First-principles data

Within rev-vdW-DF2, 1T-HfSe₂ is found to have a volume of 24.8 Å³/atom.